Computed values

Crystal; System; Functional; Remark; Result
(0001) surface of β-Si₃N₄ with 6.0 OH and 6.0 NH groups per square nanometre; reaction O-H* + Mo(NtBu)2(NMe2)2 → O-Mo(NtBu)2(NMe2)* + HNMe2 (Mo(NtBu)2(NMe2)2 = bis(tert-butylimido)bis(dimethylamido)molybdenum), 1.50 nm² supercell, gas pressure 10 Pa; transition-state theory on ωB97M-V//r²SCAN+rVV10; "r2SCAN+rVV10 missed its lab check on sticking probabilities; a lower path may exist; the saddle may be that of another motion; the slab has a lower form"; "Arrhenius activation energy Ea with the adsorbed state as initial state, T = 250 °C 0.14 eV; decadic logarithm of the rate coefficient in s⁻¹ for reaction out of the adsorbed state at 250 °C 10.4; log10(k_−1/s⁻¹) for the reverse step at 250 °C 6.7; log10 of the reactive sticking probability at 250 °C -0.3"
amorphous HfO2 with 6.7 OH per nm²; reaction Ru(chd)(CO)3 → Ru(chd)(CO)2* + CO (Ru(chd)(CO)3 = tricarbonyl(1,3-cyclohexadiene)ruthenium), 1.19 nm² cell, gas at 10 Pa; transition-state theory on rev-vdW-DF2//r²SCAN+rVV10; "this method missed its lab check on sticking probabilities; one patch of a glass that a learned potential made"; "Arrhenius activation energy Ea with the adsorbed state as initial state, T = 250 °C 1.42 eV; decadic logarithm of the rate coefficient in s⁻¹ for reaction out of the adsorbed state at 250 °C -0.8; log10(k_−1/s⁻¹) for the reverse step at 250 °C 10.7; log10 of the reactive sticking probability at 250 °C -11.7"
a-SiO₂ with a surface OH coverage of 4.1 per nm²; reaction OH* + HexSH → C6H13S* + H2O (HexSH = hexanethiol), 1.45 nm² supercell, gas pressure 10 Pa; transition-state theory on ωB97M-V//r²SCAN+rVV10; "r2SCAN+rVV10 missed its lab check on sticking probabilities; one patch of a glass that a learned potential made; the slab has a lower form"; "Arrhenius activation energy Ea with the adsorbed state as initial state, T = 250 °C 1.65 eV; decadic logarithm of the rate coefficient in s⁻¹ for reaction out of the adsorbed state at 250 °C -3.6; log10(k_−1/s⁻¹) for the reverse step at 250 °C 4.7; log10 of the reactive sticking probability at 250 °C -12.5"
bare Ru(0001) slab; "reaction Ru(EtCp)2 → C14H17Ru* + H* (by C-H scission; Ru(EtCp)2 = bis(ethylcyclopentadienyl)ruthenium) at a full inhibitor layer of methanethiol (bound by MeSH → CH3S* + ½ H2; 6.3 per nm²), 1.57 nm² supercell, gas pressure 10 Pa"; transition-state theory on r²SCAN+rVV10; "not checked against measurements; a spectator ligand has slipped on or left its metal; the inhibitors move aside, over an unknown barrier; with estimated vibrations"; "Arrhenius activation energy Ea with the adsorbed state as initial state, T = 250 °C 3.05 eV; log10 A (s⁻¹), reaction from the adsorbed state, 250 °C 12.8; decadic logarithm of the rate coefficient in s⁻¹ for reaction out of the adsorbed state at 250 °C -16.6; log10(k_−1/s⁻¹) for the reverse step at 250 °C 11.1; log10 of the reactive sticking probability at 250 °C -29.4"